Simulation summary

diamond cubic silicon (Fd-3m), tantalum at a substitutional site, charge -1, spin 1, about Td symmetry, nucleus: Si with 4 Si at 2.35 to 2.36 Å, 7.72 Å from the atom with the most spin, mean of 12 alike | DD-PBE0 on HSE06 geometries (remark: the isotropic part lacks core polarization) | isotropic ²⁹Si hyperfine coupling a: -1.81 MHz | axial ²⁹Si hyperfine coupling b (A∥ = a + 2b): 0.07 MHz